{"formula": "monoclinic ZnMoO4", "sg": "No. 14", "xc": "r²SCAN", "single-axis rms displacement u_rms (Zn, 0 K) [Å]": 0.045, "single-axis rms displacement u_rms (Mo, 0 K) [Å]": 0.037, "single-axis rms displacement u_rms (O, 0 K) [Å]": 0.066}
{"formula": "tetragonal Cu2MgSiTe4", "sg": "No. 121", "xc": "r2SCAN+rVV10", "single-axis rms displacement u_rms (Cu, 0 K) [Å]": 0.053, "single-axis rms displacement u_rms (Mg, 0 K) [Å]": 0.063, "single-axis rms displacement u_rms (Si, 0 K) [Å]": 0.051, "single-axis rms displacement u_rms (Te, 0 K) [Å]": 0.040}
{"formula": "tetragonal Zr2TiPd4Sb4", "sg": "No. 121", "xc": "r²SCAN", "single-axis rms displacement u_rms (Zr, 0 K) [Å]": 0.035, "single-axis rms displacement u_rms (Ti, 0 K) [Å]": 0.043, "single-axis rms displacement u_rms (Pd, 0 K) [Å]": 0.036, "single-axis rms displacement u_rms (Sb, 0 K) [Å]": 0.035}
{"formula": "hexagonal Y3CuSnS7", "sg": "No. 173", "xc": "r²SCAN", "single-axis rms displacement u_rms (Y, 0 K) [Å]": 0.043, "single-axis rms displacement u_rms (Cu, 0 K) [Å]": 0.053, "single-axis rms displacement u_rms (Sn, 0 K) [Å]": 0.038, "single-axis rms displacement u_rms (S, 0 K) [Å]": 0.052}
{"formula": "monoclinic SrMo2O2(P2O7)2", "sg": "No. 14", "xc": "r2SCAN+U", "single-axis rms displacement u_rms (Sr, 0 K) [Å]": 0.044, "single-axis rms displacement u_rms (Mo, 0 K) [Å]": 0.033, "single-axis rms displacement u_rms (P, 0 K) [Å]": 0.041, "single-axis rms displacement u_rms (O, 0 K) [Å]": 0.060}
{"formula": "tetragonal LaNi2P2", "sg": "No. 139", "xc": "r²SCAN", "single-axis rms displacement u_rms (La, 0 K) [Å]": 0.035, "single-axis rms displacement u_rms (Ni, 0 K) [Å]": 0.047, "single-axis rms displacement u_rms (P, 0 K) [Å]": 0.050}
{"formula": "monoclinic ZrTi2O6", "sg": "No. 8", "xc": "r²SCAN", "single-axis rms displacement u_rms (Zr, 0 K) [Å]": 0.038, "single-axis rms displacement u_rms (Ti, 0 K) [Å]": 0.038, "single-axis rms displacement u_rms (O, 0 K) [Å]": 0.057}
{"formula": "orthorhombic TlCoUS3", "sg": "No. 63", "xc": "r²SCAN", "single-axis rms displacement u_rms (Tl, 0 K) [Å]": 0.053, "single-axis rms displacement u_rms (Co, 0 K) [Å]": 0.048, "single-axis rms displacement u_rms (U, 0 K) [Å]": 0.031, "single-axis rms displacement u_rms (S, 0 K) [Å]": 0.053}